{"formula": "Ca5Si4", "sg": "C2/m", "case": "(001) facet, a half-occupied layer of Ca termination above CaSi", "xc": "r²SCAN", "E_vac − E_F [eV]": 2.93}
{"formula": "Au2CaGe2", "sg": "I4/mmm", "case": "(101) facet, Au termination above Ge", "xc": "r²SCAN", "E_vac − E_F [eV]": 4.82}
{"formula": "V5Sb4", "sg": "I4/m", "case": "(310) facet, Sb termination above V, Sb and V", "xc": "r²SCAN", "E_vac − E_F [eV]": 4.56}
{"formula": "Cr2EuAs2", "sg": "I4/mmm", "case": "(103) facet, Cr termination above As", "xc": "r²SCAN", "E_vac − E_F [eV]": 3.89}
{"formula": "ErOs2", "sg": "P63/mmc", "case": "(10-11) surface, ending in ErOs over Er", "xc": "r²SCAN", "E_vac − E_F [eV]": 3.07}
{"formula": "Ni5Sc", "sg": "P6/mmm", "case": "(10-11) facet, a half-occupied layer of Ni termination above Ni and ScNi2", "xc": "r²SCAN", "E_vac − E_F [eV]": 4.28}
{"formula": "Ni2VAl", "sg": "Fm-3m", "case": "(111) surface, ending in V over Ni", "xc": "r²SCAN", "E_vac − E_F [eV]": 3.56}
{"formula": "β-FeTiH", "sg": "Pmma", "case": "(100) facet, a half-occupied layer of H termination above TiFe", "xc": "r²SCAN", "E_vac − E_F [eV]": 4.55}